Simulation summary

We ran DFT (PBEsol) on a sheet of Sc2Te3 (remark: without LO-TO splitting) and found that its ω_max(Γ) is 254 cm⁻¹.
When cubic perovskite PbCsBr3 is calculated with DFT-LDA, the calculated bandgap energy is 1.09 eV.
We ran DFT (PBEsol) on Dy2IrNi in Fm-3m (+1% uniaxial strain along [001]) and found that its calculated density is 12.81 g/cm^3, its average distance from each atom to its closest neighbor is 2.894 Å, its d_min(Ni–first shell) is 2.894 Å, its longest Ni–X distance (X = first-shell neighbor) is 2.894 Å and its average Poisson strain is -0.297 %.
When Au2ZrLi in Fm-3m (under 2 GPa) is calculated with r²SCAN+rVV10, the near-Fermi-level density of states (DOS, window half-width ≈ 0.2 eV) is 0.633 states/eV per atom and the ⟨vF⟩ is 5.343 10⁵ m/s.
We ran DFT (PBEsol) on ordered W0.5Mo0.5Co3 in P-6m2 (ε_[11-20] = +2%, uniaxial) and found that its net magnetic moment μ is 0.14 μ_B/atom.
When TaZnO3 in Pm-3m is calculated with SCAN, the atomic volume is 12.3 Å³ per atom.
When Ga2Co6Mn3Sb in P-3m1 is calculated with DFT (PBE), the ΔHf is -0.18 eV per atom.
When Cu4In3AlO8 in P2/m (+1% uniaxial strain along [001]) is calculated with DFT (r2SCAN), the length of lattice vector a is 5.547 Å, the cell parameter along the b axis is 3.174 Å, the c lattice constant is 11.79 Å, the calculated density is 6.115 g/cm^3, the average distance from each atom to its closest neighbor is 1.914 Å and the d_min(Cu–first shell) is 1.847 Å.
When Pb2TiSnO6 in Pmm2 is calculated with MACE-MPA-0 (machine-learned potential), the atomic volume is 13.7 Å³ per atom.
When ordered In0.5Ga0.5P0.5As0.5 in R3m is calculated with PW91, the ΔHf is -0.26 eV per atom.
When Cd2ScAsO6 in P4/mmm is calculated with DFT (PBEsol), the atomic volume is 11.6 Å³ per atom.
We ran DFT-LDA on TaAlPb2O6 in P4/mmm and found that its ΔHf is -2.58 eV per atom.